DFT results

r2SCAN+rVV10 gives one Mo ad-atom on Mo(110) covered by 1.0 ML of pseudomorphic Nb (remark: the added element's arrangement is assumed) a d_min(adatom–Nb) at the saddle point of the lowest-energy hopping path of 2.43 Å, a height h at the TS of the most favorable hop, above the top atom of the clean surface of 1.91 Å, a Bader charge at the transition state of the lowest-barrier hop of -0.41 e and a magnitude of the adatom's Hirshfeld magnetic moment (spin only) at the easiest hop's transition state of 1.04 μB.